Calculated properties

| compound | case | method | remark | ¹⁷O quadrupole coupling constant (C_Q) [MHz] | ηQ |
|---|---|---|---|---|---|
| amorphous InGaZnO4 of low density (4.75 g/cm³) | O atom (bonded to 2 In and 1 Ga at 1.88 to 2.12 Å), defect-free, quenched sample 4 | r²SCAN | such values missed their lab check; a learned potential made the glass | 4.94 | 0.42 |